Simulation summary

HgInBiTe (mercury indium bismuth telluride) [Cmmm], (110)-oriented surface; r2SCAN+rVV10; vacuum work function: 4.68 eV
Mo3Mn intermetallic [P4/mmm], (100)-oriented surface; r2SCAN; surface energy per unit area: 2.83 J/m^2
TiHg2 intermetallic [P6/mmm], (10-11)-oriented surface; r2SCAN+D4; surface energy per unit area: 0.94 J/m^2
Mg3Mn2N4 [C2/m]; r2SCAN; theoretical density: 4.17 g/cm3; energy above the convex hull of competing phases: 110 meV atom⁻¹; cohesive energy: 4.14 eV per atom; density of states at the Fermi level: 0.09 per eV per atom
Mg2CrTiN4 [C2/m]; r2SCAN; average volume per atom: 9.5 A^3/atom
Li8NbSe6 (lithium niobium selenide) [R-3]; r2SCAN; formation enthalpy: -1.26 eV per atom
Lu2Zn2O5 (lutetium zinc oxide) [Pnma]; r2SCAN; net magnetization: 0.00 μ_B/atom
Zn2Au2O3 [P-1]; r2SCAN; net magnetization: 0.00 μ_B/atom
CuO (copper oxide) [P2_1/c]; r2SCAN+U; maximal altermagnetic spin-splitting energy: 0.15 eV; average altermagnetic spin splitting: 0.026 eV; energy gain of the most stable altermagnetic configuration over the lowest non-altermagnetic one: 5.2 meV per magnetic atom
TiCu3P2 (titanium copper phosphide) [C2/m]; r2SCAN+rVV10; average volume per atom: 13.3 A^3/atom
Bi2IrTe5 [C2/m]; r2SCAN+rVV10; formation enthalpy: -0.24 eV per atom
SrCuMn2O5 (strontium copper manganese oxide) [P2_12_12_1]; r2SCAN+U; formation enthalpy: -2.00 eV per atom
Ca5Zr3Ge6SiTeO28 [P1]; DD-r2SCANH with spin-orbit coupling; computed electronic band gap: 5.82 eV
Ga2HfTaN5 (gallium hafnium tantalum nitride) [Pca2_1]; r2SCAN; computed electronic band gap: 1.67 eV
Zn2SiO4 phase II; HSE06; computed smallest direct gap: 4.76 eV; theoretical density: 4.63 g/cm3; energy above the convex hull of competing phases: 26 meV atom⁻¹ [expt.: Zn2SiO4 (willemite, R-3): band gap = 5.4 eV, density = 4 g/cm³ (specific gravity)]
ferrotapiolite (FeTa2O6); r2SCAN+U+rVV10; bulk elastic modulus: 211 GPa